First-principles data

1. amorphous SiCN:H with a hydrogen content of 39 at.% (simulation cell Si36N22C28H54), reaction Si-CH3 + H2S → Si-SH + CH4 of one molecule with one Si-CH3 bond, product geometry, one site chosen for a low TS energy (before reaction: bond length 1.88 Å, Si under attack bound to 1 N and 3 C, departing C bound to 3 H and 1 Si at 106°, 112° and 116° from the bond): r2SCAN+rVV10 (remark: the glass is a bond-switching model) Bader charge on Si at the site of attack 2.80 e, q_Bader(S of the molecule) -0.63 e
2. non-crystalline SiO2, reaction Si-O + H2S → Si-SH + H-O of one molecule with one Si-O bond, saddle-point geometry for one typical bond, originally r(Si–O) = 1.62 Å, θ(Si–O–Si) = 128°, CN(attacked Si) = 4 O, CN(leaving O) = 2 Si: r2SCAN+rVV10 (remark: a learned potential made the glass) Bader charge on Si at the site of attack 3.16 e, QTAIM charge of the leaving O atom -1.53 e, q_Bader(S of the molecule) -0.48 e, QTAIM charge of the transferred H atom 0.51 e
3. amorphous SiOC (9 at.% C, no H, modeled as Si42C10O64), reaction Si-O + NH3 → Si-NH2 + H-O of one molecule with one Si-O bond, transition state of attack on Si bonded to 3 O and 1 C at one representative 1.66 Å bond, displacing O bonded to 2 Si at 129° to that bond: r2SCAN+rVV10 (remark: the glass is a bond-switching model) Bader charge on Si at the site of attack 3.10 e, QTAIM charge of the leaving O atom -1.53 e, q_Bader(N of the molecule) -1.59 e, QTAIM charge of the transferred H atom 0.58 e
4. a-SiO2 with OH:Si = 1:6 (Si36O75H6 cell), reaction Si-O + HF → Si-F + H-O of one molecule with one Si-O bond, pre-reaction complex at one 1.64 Å bond chosen for a low-energy transition state, attacked Si bonded to 4 O, leaving O bonded to 2 Si, Si–O–Si angle 120°: r2SCAN+rVV10 (remark: the glass is a bond-switching model) Bader charge on Si at the site of attack 3.25 e, QTAIM charge of the leaving O atom -1.63 e, q_Bader(F of the molecule) -0.77 e, QTAIM charge of the transferred H atom 0.75 e